Calculated properties

- hexagonal LaRh2Cu3 (space group P6/mmm, hexagonal): DFT-r2SCAN formation energy -0.3 eV/atom
- cubic Hf2TiN4 (space group Fd-3m, cubic): DFT-HSE06 calculated least direct gap 1.75 eV
- orthorhombic PdGeS (space group Pmn21, orthorhombic): r²SCAN+rVV10 net magnetic moment 0.0 μB/atom
- Ba2RhIrN2 (space group P42/mnm): r²SCAN+rVV10 formation energy -0.7 eV/atom